{"formula": "monoclinic Ag2ZnIn2", "sg": "C2/c, no. 15", "xc": "r2SCAN", "reflectance (450 nm) [%]": 81, "reflectance (550 nm) [%]": 80, "reflectance (633 nm) [%]": 82, "reflectance (650 nm) [%]": 82}
{"formula": "tetragonal Pd2AlBi", "sg": "P4/mmm, no. 123", "xc": "r2SCAN", "reflectance (450 nm) [%]": 61, "reflectance (550 nm) [%]": 62, "reflectance (633 nm) [%]": 60, "reflectance (650 nm) [%]": 61}
{"formula": "hexagonal BaIn3", "sg": "P63/mmc, no. 194", "xc": "r2SCAN", "reflectance (450 nm) [%]": 55, "reflectance (550 nm) [%]": 56, "reflectance (633 nm) [%]": 61, "reflectance (650 nm) [%]": 63}
{"formula": "monoclinic Pt2AgGe4", "sg": "C2/m, no. 12", "xc": "r2SCAN", "reflectance (450 nm) [%]": 51, "reflectance (550 nm) [%]": 57, "reflectance (633 nm) [%]": 64, "reflectance (650 nm) [%]": 64}
{"formula": "tetragonal SrAu2", "sg": "I41/amd, no. 141", "xc": "r2SCAN", "reflectance (450 nm) [%]": 50, "reflectance (550 nm) [%]": 49, "reflectance (633 nm) [%]": 41, "reflectance (650 nm) [%]": 40}
{"formula": "Hf3Tc2In", "sg": "P4/mmm", "xc": "r2SCAN", "reflectance (450 nm) [%]": 55, "reflectance (550 nm) [%]": 53, "reflectance (633 nm) [%]": 53, "reflectance (650 nm) [%]": 52}
{"formula": "tetragonal WRu5Ga4", "sg": "P4/mmm, no. 123", "xc": "r2SCAN", "reflectance (450 nm) [%]": 48, "reflectance (550 nm) [%]": 49, "reflectance (633 nm) [%]": 46, "reflectance (650 nm) [%]": 46}
{"formula": "tetragonal MoRhPdPt", "sg": "P4mm, no. 99", "xc": "r2SCAN", "reflectance (450 nm) [%]": 68, "reflectance (550 nm) [%]": 69, "reflectance (633 nm) [%]": 69, "reflectance (650 nm) [%]": 69}
{"formula": "hexagonal Hf", "sg": "P63/mmc, no. 194", "xc": "r2SCAN", "reflectance (450 nm) [%]": 51, "reflectance (550 nm) [%]": 49, "reflectance (633 nm) [%]": 52, "reflectance (650 nm) [%]": 53}
{"formula": "EuYIn2", "sg": "P4/mmm", "xc": "r2SCAN", "reflectance (450 nm) [%]": 62, "reflectance (550 nm) [%]": 62, "reflectance (633 nm) [%]": 56, "reflectance (650 nm) [%]": 56}
{"formula": "cubic Sc2PtZn", "sg": "Fm-3m, no. 225", "xc": "r2SCAN", "reflectance (450 nm) [%]": 30, "reflectance (550 nm) [%]": 28, "reflectance (633 nm) [%]": 45, "reflectance (650 nm) [%]": 49}
{"formula": "orthorhombic Ti2Ir5Pt", "sg": "Pbam, no. 55", "xc": "r2SCAN", "reflectance (450 nm) [%]": 65, "reflectance (550 nm) [%]": 62, "reflectance (633 nm) [%]": 60, "reflectance (650 nm) [%]": 59}
{"formula": "orthorhombic CaYZn4", "sg": "Immm, no. 71", "xc": "r2SCAN", "reflectance (450 nm) [%]": 51, "reflectance (550 nm) [%]": 67, "reflectance (633 nm) [%]": 71, "reflectance (650 nm) [%]": 73}
{"formula": "cubic Ag3HfF8", "sg": "Pm-3m, no. 221", "xc": "r2SCAN", "reflectance (450 nm) [%]": 9, "reflectance (550 nm) [%]": 7, "reflectance (633 nm) [%]": 6, "reflectance (650 nm) [%]": 6}
{"formula": "HoAgSn", "sg": "P63mc", "xc": "r2SCAN", "reflectance (450 nm) [%]": 47, "reflectance (550 nm) [%]": 56, "reflectance (633 nm) [%]": 58, "reflectance (650 nm) [%]": 57}
{"formula": "orthorhombic Sc5Rh2Ga5", "sg": "Immm, no. 71", "xc": "r2SCAN", "reflectance (450 nm) [%]": 51, "reflectance (550 nm) [%]": 51, "reflectance (633 nm) [%]": 50, "reflectance (650 nm) [%]": 50}